Relaxed structures from a DFT study of these cases:
- the reaction C2H5O* → C2H4 + OH* at a full inhibitor layer of ethanol (bound by EtOH → C2H5O* + H*; 5.1 per nm²) on bare C54-TiSi2(001)
- the reaction C2H5O* → C2H4O + H* at a full inhibitor layer of ethanol (bound by EtOH → C2H5O* + H*; 5.1 per nm²) on bare C54-TiSi2(001)
- the reaction C2H5O* → C2H5* + O* at a full inhibitor layer of ethanol (bound by EtOH → C2H5O* + H*; 5.1 per nm²) on bare C54-TiSi2(001)

They can include metastable forms and reference structures, such as a clean host or a free molecule. Learned potentials proposed many of the starting structures, and made any amorphous part.

A slab (C14H44O8Si64Ti32), relaxed in r2SCAN+rVV10 with the first 48 atoms held:
162
Lattice="12.5473 0 0 -1.763 12.492 0 0 0 27.5" pbc="T T F"
Si 4.962 0.254 6
Ti 2.242 0.781 6
Si 12.07 1.307 6
Si 9.447 1.816 6
Ti 6.727 2.342 6
Si 4.008 2.869 6
Si 1.384 3.377 6
Ti 11.212 3.904 6
Si 8.493 4.43 6
Si 5.869 4.939 6
Ti 3.15 5.465 6
Si 0.43 5.992 6
Si 10.354 6.5 6
Ti 7.634 7.027 6
Si 4.915 7.553 6
Si 2.292 8.062 6
Ti -0.428 8.588 6
Si 9.4 9.115 6
Si 6.776 9.623 6
Ti 4.057 10.15 6
Si 1.338 10.676 6
Si -1.286 11.184 6
Ti 8.542 11.711 6
Si 5.822 12.238 6
Ti 0 0 8.127
Si 9.828 0.527 8.127
Si 7.204 1.035 8.127
Ti 4.485 1.562 8.127
Si 1.765 2.088 8.127
Si 11.689 2.596 8.127
Ti 8.97 3.123 8.127
Si 6.25 3.65 8.127
Si 3.627 4.158 8.127
Ti 0.907 4.684 8.127
Si 10.735 5.211 8.127
Si 8.112 5.719 8.127
Ti 5.392 6.246 8.127
Si 2.673 6.773 8.127
Si 0.049 7.281 8.127
Ti 9.877 7.808 8.127
Si 7.158 8.334 8.127
Si 4.534 8.842 8.127
Ti 1.815 9.369 8.127
Si -0.905 9.896 8.127
Si 9.019 10.404 8.127
Ti 6.299 10.931 8.127
Si 3.58 11.457 8.127
Si 0.956 11.965 8.127
Ti 2.707 3.091 10.216
Si 0.901 8.336 10.246
Ti 8.09 9.371 10.232
Si 9.847 11.459 10.249
Ti 4.528 12.49 10.245
Si 3.608 0.495 10.297
Si 0.938 1.041 10.271
Ti 10.757 1.597 10.34
Si 8.007 2.059 10.27
Si 5.389 2.616 10.287
Si -0.011 3.651 10.284
Si 9.946 4.185 10.27
Si 4.483 5.193 10.27
Si 1.8 5.691 10.285
Ti 11.638 6.274 10.342
Si 8.915 6.776 10.263
Si 6.282 7.298 10.268
Ti 3.587 7.794 10.311
Si 10.783 8.884 10.276
Si 5.394 9.87 10.276
Si 2.744 10.42 10.261
Si 7.222 11.969 10.259
Ti 7.176 4.662 10.359
Ti 0.026 10.962 10.357
Si 11.313 0.158 12.301
Si 6.001 1.375 12.321
Si 3.01 1.737 12.319
Si 2.422 4.416 12.254
Si 6.645 6.152 12.328
Si 8.588 8.02 12.312
Si 3.057 9.208 12.307
Si 0.425 9.434 12.311
Si 7.582 10.723 12.3
Si 5.013 11.107 12.301
Si -0.54 4.874 12.415
Si 4.011 6.444 12.438
Ti 1.434 7.038 12.444
Si 10.265 2.952 12.544
Si 7.709 3.284 12.52
Si 11.146 7.676 12.499
Ti 8.56 0.704 12.6
Ti 0.476 2.37 12.624
Ti 4.919 3.921 12.649
Ti 9.375 5.496 12.557
Ti 5.824 8.612 12.602
Ti 10.241 10.141 12.594
Ti 2.407 11.72 12.634
Si -0.465 12.305 12.568
H 1.608 3.819 13.414
H 5.242 0.667 13.479
H 3.79 2.426 13.463
H 3.008 6.916 13.661
O 0.317 5.667 13.782
H 10.294 2.603 14.01
H 7.553 3.587 13.988
H 11.219 7.42 14.005
H -0.401 11.943 14.017
H -0.337 6.243 14.236
O 9.441 5.486 14.346
O 8.49 0.73 14.397
O 0.278 2.245 14.412
O 4.979 4.159 14.442
O 5.587 8.742 14.398
O 10.237 10.059 14.394
O 2.091 11.527 14.399
H 4.152 9.993 15.137
H 2.568 5.107 15.318
H 11.08 0.485 15.365
H 2.396 1.029 15.427
H 6.362 2.031 15.417
H 7.86 9.3 15.354
C 5.033 9.434 15.484
C 8.304 1.141 15.715
C -0.197 2.184 15.72
C 4.628 4.585 15.725
C 9.386 5.439 15.733
H 10.195 8.509 15.713
C 9.968 9.585 15.677
C 1.662 11.654 15.719
H 11.525 2.905 15.822
H 2.808 3.429 15.817
H 7.252 5.265 15.819
H 4.944 5.631 15.842
H 5.764 10.172 15.842
H 0.743 11.062 15.845
H 6.323 0.319 15.874
H 8.819 2.104 15.856
H 7.837 6.931 15.871
H 0.14 0.067 15.965
H 4.077 1.205 15.954
C 6.83 1.271 16.047
C 3.138 4.456 15.983
C 8.518 9.827 16.049
H 8.287 10.892 15.995
C 3.168 0.614 16.078
C 11.871 0.785 16.057
H 9.574 4.406 16.06
H 10.193 6.065 16.143
C 8.03 5.915 16.22
H 3.894 7.772 16.244
H 8.782 0.412 16.382
H 0.602 2.5 16.404
H 10.64 10.088 16.385
H 2.425 11.22 16.381
H 5.193 3.988 16.455
C 4.648 8.479 16.596
H 5.519 7.917 16.939
H 2.913 4.733 17.016
H 2.835 0.697 17.116
H 11.478 0.751 17.076
H 6.699 1.553 17.095
H 8.314 9.471 17.062
H 7.981 5.898 17.311
H 4.236 9.031 17.445

A slab (C14H44O7Si64Ti32), relaxed in r2SCAN+rVV10 with the first 48 atoms held:
161
Lattice="12.5473 0 0 -1.763 12.492 0 0 0 27.5" pbc="T T F"
Si 4.962 0.254 6
Ti 2.242 0.781 6
Si 12.07 1.307 6
Si 9.447 1.816 6
Ti 6.727 2.342 6
Si 4.008 2.869 6
Si 1.384 3.377 6
Ti 11.212 3.904 6
Si 8.493 4.43 6
Si 5.869 4.939 6
Ti 3.15 5.465 6
Si 0.43 5.992 6
Si 10.354 6.5 6
Ti 7.634 7.027 6
Si 4.915 7.553 6
Si 2.292 8.062 6
Ti -0.428 8.588 6
Si 9.4 9.115 6
Si 6.776 9.623 6
Ti 4.057 10.15 6
Si 1.338 10.676 6
Si -1.286 11.184 6
Ti 8.542 11.711 6
Si 5.822 12.238 6
Ti 0 0 8.127
Si 9.828 0.527 8.127
Si 7.204 1.035 8.127
Ti 4.485 1.562 8.127
Si 1.765 2.088 8.127
Si 11.689 2.596 8.127
Ti 8.97 3.123 8.127
Si 6.25 3.65 8.127
Si 3.627 4.158 8.127
Ti 0.907 4.684 8.127
Si 10.735 5.211 8.127
Si 8.112 5.719 8.127
Ti 5.392 6.246 8.127
Si 2.673 6.773 8.127
Si 0.049 7.281 8.127
Ti 9.877 7.808 8.127
Si 7.158 8.334 8.127
Si 4.534 8.842 8.127
Ti 1.815 9.369 8.127
Si -0.905 9.896 8.127
Si 9.019 10.404 8.127
Ti 6.299 10.931 8.127
Si 3.58 11.457 8.127
Si 0.956 11.965 8.127
Ti 2.701 3.1 10.225
Si 0.898 8.336 10.243
Ti 8.099 9.363 10.236
Ti 4.528 12.489 10.241
Si 3.606 0.5 10.298
Si 0.936 1.046 10.273
Ti 10.759 1.592 10.336
Si 8.007 2.057 10.266
Si 5.383 2.613 10.285
Si -0.016 3.657 10.287
Si 9.937 4.194 10.279
Si 4.478 5.196 10.268
Si 1.801 5.69 10.278
Ti 11.642 6.28 10.311
Si 8.914 6.767 10.27
Si 6.287 7.299 10.27
Ti 3.584 7.799 10.312
Si 10.79 8.872 10.282
Si 5.397 9.869 10.278
Si 2.741 10.425 10.263
Si 9.849 11.454 10.251
Si 7.226 11.963 10.261
Ti 7.174 4.661 10.362
Ti 0.024 10.964 10.355
Si 11.32 0.157 12.302
Si 6.005 1.372 12.315
Si 3.005 1.739 12.319
Si 2.393 4.424 12.286
Si 6.642 6.155 12.329
Si 8.609 8.009 12.321
Si 3.065 9.221 12.311
Si 0.419 9.441 12.307
Si 7.592 10.716 12.303
Si 5.019 11.111 12.3
Si -0.521 4.921 12.361
Si 3.996 6.437 12.436
Ti 1.436 7.05 12.41
Si 10.239 2.935 12.524
Si 7.701 3.272 12.517
Si 11.203 7.618 12.531
Ti 8.564 0.697 12.599
Ti 0.47 2.377 12.631
Ti 4.918 3.927 12.621
Ti 9.374 5.488 12.589
Ti 5.827 8.614 12.609
Ti 10.255 10.125 12.596
Ti 2.41 11.727 12.636
Si -0.462 12.312 12.572
H 5.247 0.677 13.478
H 3.797 2.419 13.455
H 1.677 3.818 13.501
H 0.397 5.695 13.453
H 2.957 6.924 13.655
H 10.317 2.616 13.993
H 7.533 3.554 13.984
H 11.318 7.255 13.993
H -0.395 11.958 14.023
O 8.513 0.714 14.394
O 0.269 2.263 14.417
O 5.032 4.153 14.413
O 9.281 5.41 14.376
O 5.608 8.752 14.407
O 10.291 10.073 14.388
O 2.092 11.551 14.402
H 4.274 10.121 15.131
H 11.162 0.464 15.421
H 2.426 1.102 15.408
H 5.185 5.912 15.426
H 6.437 2.045 15.474
H 8.011 9.215 15.47
C 5.096 9.484 15.489
C 4.947 4.855 15.616
H 2.812 5.141 15.555
C 8.339 1.06 15.732
C -0.198 2.229 15.728
H 8.293 4.241 15.705
C 8.969 5.111 15.698
C 10.097 9.691 15.714
C 1.684 11.722 15.724
H 6.326 0.316 15.843
H 11.495 2.917 15.81
H 7.442 6.625 15.808
H 10.423 8.649 15.829
H 4.12 1.275 15.887
H 8.9 1.986 15.929
H 5.883 10.15 15.867
H 0.761 11.143 15.879
H 0.234 0.143 16.048
C 3.21 0.694 16.048
H 8.328 10.886 15.957
C 11.93 0.822 16.11
C 6.871 1.236 16.067
C 8.639 9.849 16.1
C 3.565 4.725 16.228
H 9.889 4.819 16.223
H 3.808 7.915 16.209
H 5.71 4.462 16.304
H 8.779 0.272 16.359
H 0.591 2.599 16.396
H 3.323 3.675 16.406
C 8.313 6.295 16.379
H 9.011 7.129 16.446
H 10.738 10.31 16.356
H 2.452 11.297 16.386
C 4.604 8.561 16.586
H 5.416 7.932 16.957
H 2.905 0.805 17.093
H 11.53 0.802 17.127
H 6.746 1.469 17.127
H 8.48 9.573 17.146
H 3.517 5.262 17.178
H 7.993 6.028 17.389
H 4.21 9.145 17.422
